compound & symmetry & system & functional & remark & result \\
\hline
hydroxylated monoclinic ZrO2(-111), with 4.5 bridging OH per nm² & - & band of the symmetric C-H stretch of CH3 bonded to Si (3 modes per cell) at the reacting site after the step O-H* + SiMe3(NMe2) → O-SiMe3* + HNMe2, 1.3 nm² cell & PBEsol & such values missed their lab check in r2SCAN+rVV10; the product may have lower forms & harmonic wavenumber (intensity-weighted mean) 2938 cm-1 \\
α-cristobalite SiO$_{2}$(101) slab bearing 4.9 single silanols (≡Si-OH) per square nanometer of surface & - & band of the bend of CH bonded to two C and Hf (mixed with the C-C stretch of CH bonded to two C and Hf; O-C stretch of CH3 bonded to O; the 2nd highest in wavenumber of 5 such; 6 modes per cell) at the reacting site after the step O-H* + Hf(MeCp)2Me(OMe) → O-Hf(MeCp)2(OMe)* + CH4, A$_{cell}$ = 1.6 nm² & PBEsol & such values missed their lab check in r2SCAN+rVV10; the product may have lower forms & harmonic wavenumber (intensity-weighted mean) 1047 cm-1 \\
beta-Ga$_{2}$O$_{3}$ & - & beryllium-sulfur pair (Be$_{Ga}$–S$_{O}$), charge +3, at a 6-fold site of Ga and a 4-fold site of O, C1 but nearly Cs symmetry, local vibrational mode: the highest of 3 & PBEsol at r2SCAN's lattice & its lab check passed, but had no case like this; the structure may be metastable in r2SCAN & harmonic wavenumber 896 cm-1 \\
Si(100)-2×1 saturated with one NH$_{2}$ and one H per dimer (NH$_{2}$ groups aligned on one side of the row) & - & band of the antisymmetric N-H stretch of NH2 bonded to Si (4 modes per cell), A$_{cell}$ = 1.2 nm² & PBEsol & - & harmonic wavenumber (intensity-weighted mean) 3485 cm-1 \\
m-HfO$_{2}$ & - & silicon-nitrogen pair (Si$_{Hf}$–N$_{i}$), charge +2, C1 symmetry, local vibrational mode: the highest of 4 & PBEsol at r2SCAN's lattice & its lab check passed, but had no case like this & harmonic wavenumber 1295 cm-1 \\
gaseous In(O)H⁺ & - & doublet, cation of: hydridooxoindium & ωB97X-D3(BJ) & - & harmonic wavenumber (mode 1 of 4 in ascending order) 449 cm-1; harmonic wavenumber (mode 2 of 4 in ascending order) 464 cm-1; harmonic wavenumber (mode 3 of 4 in ascending order) 677 cm-1; harmonic wavenumber (mode 4 of 4 in ascending order) 2076 cm-1 \\
Ge(100)-2×1 saturated with one OH and one H per dimer (OH groups aligned on one side of the row) & - & band of the symmetric Mo-O stretch of O bonded to Mo (one mode per cell) at the reacting site after the step O-H* + MoO2Cl2 → O-MoO2Cl* + HCl, A$_{cell}$ = 1.3 nm² & rev-vdW-DF2 & the product may have lower forms & harmonic wavenumber 960 cm-1 \\
gaseous GaCl2I⁻ & - & doublet, anion of: dichloroiodogallium & ωB97X-D3(BJ) & - & harmonic wavenumber (mode 1 of 6 in ascending order) 78 cm-1; harmonic wavenumber (mode 2 of 6 in ascending order) 92 cm-1; harmonic wavenumber (mode 3 of 6 in ascending order) 128 cm-1; harmonic wavenumber (mode 4 of 6 in ascending order) 209 cm-1; harmonic wavenumber (mode 5 of 6 in ascending order) 329 cm-1; harmonic wavenumber (mode 6 of 6 in ascending order) 338 cm-1 \\
InGaZnO4 & P2/m & interstitial H next to interstitial O, Ga and Zn ordered in rows, charge -1, C1 but nearly Cs symmetry, local vibrational mode: the highest of 4 found about its light atoms, mainly a stretch of O-H & r²SCAN & the defect has a further local mode, which wasn't calculated & harmonic wavenumber 3792 cm-1; harmonic wavenumber (D in place of the defect's H) 2754 cm-1; harmonic wavenumber (¹⁸O in place of ¹⁶O at the defect's O) 3780 cm-1 \\
H-covered In0.5Ga0.5P(001)-2×2 & - & band of the bend of PH bonded to Ga, In and P (the lower in wavenumber of 2 such; one mode per cell) at the reacting site before the step PH3(g) + H* → PH2* + H2(g) (at a surface P atom; with one H on each dimer), A$_{cell}$ = 1.3 nm² & r2SCAN+rVV10 & - & harmonic wavenumber 591 cm-1; harmonic wavenumber with D in place of H 437 cm-1 \\
α-Al2O3 & R-3c & Ga on Al's site next to interstitial H, charge +1, C1 symmetry, local vibrational mode: the 3rd highest of 3, a bend or wag of H across its bond to O & r²SCAN & may lie within the host's longitudinal optical band & harmonic wavenumber 929 cm-1; harmonic wavenumber (¹⁸O in place of ¹⁶O at an O 0.99 Å from the defect's H) 924 cm-1 \\
beta-Si$_{3}$N$_{4}$ & - & carbon-carbon pair (C$_{Si}$–C$_{Si}$), charge +1, Cs symmetry, local vibrational mode: the 5th highest of 5, mainly a stretch of N-C, in a phonon gap & r²SCAN & its lab check passed, but had no case like this; may lie within the host's longitudinal optical band & harmonic wavenumber 761 cm-1; harmonic wavenumber (¹³C in place of ¹²C at both of the defect's C) 754 cm-1 \\
4H-SiC & - & chlorine-hydrogen pair (Cl$_{C}$–H$_{i}$), 4H polytype, charge 0, Cs symmetry, local vibrational mode: the highest of 3, mainly a stretch of Si-H & PBEsol at r2SCAN's lattice & - & harmonic wavenumber 2103 cm-1 \\
wurtzite AlN & P6$_{3}$mc, #186 & hydrogen-nitrogen pair (H$_{i}$–N$_{i}$), charge 0, C1 symmetry, local vibrational mode: the 2nd highest of 4, a bend or wag of H across its bond to N & HSE06 at r2SCAN's lattice & - & harmonic wavenumber 1511 cm-1 \\
cubic diamond (C) & - & arsenic-hydrogen pair (As$_{C}$–H$_{i}$), charge 0, C3v symmetry, local vibrational mode: the highest of 2, mainly a stretch of As-H & r²SCAN & - & harmonic wavenumber 2814 cm-1; harmonic wavenumber (D in place of the defect's H) 2004 cm-1 \\
gaseous TiCl2Br & - & name: bromodichlorotitanium & ωB97X-D3(BJ) & - & harmonic wavenumber (mode 1 of 6 in ascending order) 80 cm-1; harmonic wavenumber (mode 2 of 6 in ascending order) 82 cm-1; harmonic wavenumber (mode 3 of 6 in ascending order) 94 cm-1; harmonic wavenumber (mode 4 of 6 in ascending order) 310 cm-1; harmonic wavenumber (mode 5 of 6 in ascending order) 468 cm-1; harmonic wavenumber (mode 6 of 6 in ascending order) 512 cm-1 \\